Computed values

crystal	space group	system	experimental value	functional	remark	ΔHf [eV atom⁻¹]
PbOsF6	R-3m, #166	-	-	DFT-PBEsol	-	-1.87
KCaTa2O6	Cmmm, #65	-	-	SevenNet-0 (machine-learned potential)	-	-2.79
In3Al4P4As3	R3m, #160	-	-	DFT (LDA)	doubtful: it includes the strain energy of another functional's geometry	-0.37
C4F6	R-3m, #166	-	-	RPA@r²SCAN	-	-1.07
Ge4SSeTe2	C2/m	-	-	vdW-DF2	-	-0.22
Na3SiTe3	C2/m	-	-	DFT (LDA)	doubtful: it includes the strain energy of another functional's geometry	-0.63
LaSb2O4Cl	P4/mmm, #123	-	-	LAK	-	-2.25
Ti2CSn	Ama2, #40	-	-	DFT-PBEsol	-	0.30
Hf3WCo2Ge3	Amm2, #38	-	-	DFT (LDA)	doubtful: it includes the strain energy of another functional's geometry	-0.63
Ta8N	P42/mnm, #136	-	-	optB88-vdW	doubtful: it includes the strain energy of another functional's geometry	-0.35
Sc2O3 (scandium oxide)	R-3, #148	-	Sc2O3 (Ia-3): formation enthalpy -1908.7 kJ/mol (298 K)	DFT-PBEsol	-	-3.58
RaVF6	R-3m	-	-	DFT-PBEsol	-	-3.30
Y2Ru3Cu	R-3m	-	-	DFT (LDA)	doubtful: it includes the strain energy of another functional's geometry	-0.24
LuCo2Ni	P4/mmm, #123	-	-	DFT-PBEsol	-	-0.04
BiPTe2S4	P1, #1	-	-	DFT-r2SCAN	doubtful: it includes the strain energy of another functional's geometry	-0.13
ZrGaAl2	P4/mmm	-	-	vdW-DF2	-	-0.35
LiNa2F6	P321, #150	-	-	SevenNet-0 (machine-learned potential)	-	-1.67
TaTi2Mo13	P4/mmm, #123	-	-	PET-MAD-S 1.6 (machine-learned potential)	-	-0.12
Zr5SnSi2	I4/mcm	-	-	DFT-r2SCAN	-	-0.80
AlSnSb	P-3m1	-	-	DFT-HSE06	doubtful: it includes the strain energy of another functional's geometry	-0.07
V2Pt2Se7Te	P3m1	spins ferromagnetic	-	rVV10	-	-0.42
Ta2IrO6	P-3m1, #164	-	-	DFT-HSE06	-	-1.87
InGa4N2As3	Imm2, #44	-	-	DFT-PBEsol	-	-0.15
Sc3Ga2Al2N7	R3m, #160	-	-	DFT-HSE06	-	-1.24